## reaction AlH(hfac)* → Al(hfac)* + H* on Al/Cu-terminated θ-CuAl2(101), hfac: hexafluoroacetylacetonate
rev-vdW-DF2 results
remark: this method puts whole depositions too far uphill
ΔEr (each adsorbed species calculated separately): 0.17 eV

## the reaction RuF* → Ru* + F* on Ru/Si-terminated CsCl-type RuSi(110) precovered with 4.1 F per nm², 0.97 nm² cell
optB88-vdW//rev-vdW-DF2 results
remark: this method puts whole depositions too far uphill; the surface itself rearranges
ΔEr (each adsorbed species calculated separately): 0.09 eV

## the reaction Rh(CH2CHCHCH2)* → Rh(CH2CHCHCH)* + H* on Rh(100)
r2SCAN+rVV10//rev-vdW-DF2 results
remark: this method puts whole depositions too far uphill
ΔEr (each adsorbed species calculated separately): -0.14 eV

## SiH3SiH2(a) → SiH3(a) + SiH2(a) at the Si-terminated Mo5Si3(110) surface
RPBE//rev-vdW-DF2 results
remark: not checked against measurements
ΔEr (each adsorbed species calculated separately): -0.70 eV

## reaction Hf(N(CH3)2)Cp(NH)* → Hf(HN(CH3)2)CpN* on Hf/N-terminated HfN(100)
RPBE//rev-vdW-DF2 results
remark: this method puts whole depositions too far uphill
ΔEr (each adsorbed species calculated separately): 1.73 eV

## the reaction Si(CH3)2(OC(CH3)(CHC(CH3)(O)))* → acac* + Si(CH3)2* on Cu(111), acac: acetylacetonate
r2SCAN+rVV10//rev-vdW-DF2 results
remark: not checked against measurements
ΔEr (each adsorbed species calculated separately): 0.64 eV

## the reaction CH3OH* → CH2OH* + H* on Ir(111) precovered with 1.9 hfac per nm², 1.61 nm² cell, hfac: hexafluoroacetylacetonate
rev-vdW-DF2 results
remark: not checked against measurements
ΔEr (each adsorbed species calculated separately): 0.04 eV

## reaction Al(C2H5)3Cl* → Al(C2H5)2Cl* + C2H5* on Al-terminated D0₂₃-ZrAl3(110)
rev-vdW-DF2 results
remark: this method puts whole depositions too far uphill
ΔEr (each adsorbed species calculated separately): -0.64 eV

## the reaction SiH3F* → SiH3* + F* on Si-terminated HfSi(210) (axes b < c < a)
optB88-vdW//rev-vdW-DF2 results
remark: not checked against measurements
ΔEr (each adsorbed species calculated separately): -0.28 eV

## surface reaction H2O* + Cl* ⟶ HCl* + OH* on the Al/Ru-terminated RuAl(110) slab
rev-vdW-DF2 results
remark: not checked against measurements
ΔEr (each adsorbed species calculated separately): 0.74 eV

## elementary step Si3H8* → SiH3SiH2SiH2* + H* on the Co/Si-terminated CoSi(100) surface precovered by 0.6 iPr-dad nm⁻², 1.56 nm² cell, iPr-dad: 1,4-diisopropyl-1,4-diazabutadiene
RPBE//rev-vdW-DF2 results
remark: not checked against measurements; an adsorbate has partly split; an adsorbed state may be short-lived; it may split as it lands
ΔEr (each adsorbed species calculated separately): -0.29 eV

## SiH2Cl2* → SiHCl2* + H* elementary reaction on Si-terminated IrSi ((011) facet, axes b < a < c) with an Si precoverage of 7.6 per nm², surface cell area 1.57 nm²
r2SCAN+rVV10//rev-vdW-DF2 results
remark: not checked against measurements; a pose with a barely broken bond is lower; an adsorbed state may be short-lived
ΔEr (each adsorbed species calculated separately): -1.20 eV